First-principles data

ScMo2Fe9 (R-3m, #166) was studied in r²SCAN, where its electrons per atom (filled shells, Sc 3d) equals 1.9, its band centre from the Fermi level (filled shells, Sc 3d) equals -2.03 eV, its electrons per atom (filled shells, Mo 4d) equals 5.3, its band centre from the Fermi level (filled shells, Mo 4d) equals -2.34 eV, its electrons per atom (filled shells, Fe 3d) equals 6.8 and its band centre from the Fermi level (filled shells, Fe 3d) equals -2.49 eV. Within r²SCAN, Ta4MnSi3 (I4/mcm, #140) is found to have an electrons per atom (filled shells, Ta 5d) of 4.2, a band centre from the Fermi level (filled shells, Ta 5d) of -2.75 eV, an electrons per atom (filled shells, Mn 3d) of 5.8, a band centre from the Fermi level (filled shells, Mn 3d) of -2.54 eV, an electrons per atom (filled shells, Si 3p) of 3.0 and a band centre from the Fermi level (filled shells, Si 3p) of -4.16 eV. Within r²SCAN+rVV10, C10H10CaO8S2 (P-1) is found to have an electrons per atom (filled shells, H 1s) of 0.6, a band centre from the valence band top (filled shells, H 1s) of -6.12 eV, an electrons per atom (filled shells, C 2p) of 2.9, a band centre from the valence band top (filled shells, C 2p) of -4.62 eV, an electrons per atom (filled shells, O 2p) of 4.9 and a band centre from the valence band top (filled shells, O 2p) of -3.73 eV. Rb2SrCaF6 (P21/c) was studied in r²SCAN, where its electrons per atom (filled shells, Rb 4p) equals 6.0, its band centre from the valence band top (filled shells, Rb 4p) equals -6.90 eV, its electrons per atom (filled shells, F 2p) equals 5.8 and its band centre from the valence band top (filled shells, F 2p) equals -0.51 eV. Sb2S3 (antimony(III) sulfide) (P21/c, #14) was studied in r²SCAN+rVV10, where its electrons per atom (filled shells, Sb 5s) equals 1.8, its band centre from the valence band top (filled shells, Sb 5s) equals -8.09 eV, its electrons per atom (filled shells, Sb 5p) equals 2.5, its electrons per atom (filled shells, S 3p) equals 4.6 and its band centre from the valence band top (filled shells, S 3p) equals -2.34 eV. Within r²SCAN+rVV10, CsKPdTe2 (Imm2, #44) is found to have an electrons per atom (filled shells, Cs 5p) of 6.0, a band centre from the valence band top (filled shells, Cs 5p) of -8.80 eV, an electrons per atom (filled shells, K 3p) of 6.0, a band centre from the valence band top (filled shells, K 3p) of -14.63 eV, an electrons per atom (filled shells, Pd 4d) of 9.3 and a band centre from the valence band top (filled shells, Pd 4d) of -2.41 eV. Within r²SCAN, SrRh3As2 (C2/m, #12) is found to have an electrons per atom (filled shells, Rh 4d) of 8.4, a band centre from the Fermi level (filled shells, Rh 4d) of -2.54 eV, an electrons per atom (filled shells, As 4s) of 1.6, a band centre from the Fermi level (filled shells, As 4s) of -11.92 eV, an electrons per atom (filled shells, As 4p) of 3.6 and a band centre from the Fermi level (filled shells, As 4p) of -4.26 eV. Within r²SCAN, LaSc2O4 (Cmcm, #63) is found to have an electrons per atom (filled shells, O 2p) of 4.9 and a band centre from the Fermi level (filled shells, O 2p) of -6.28 eV.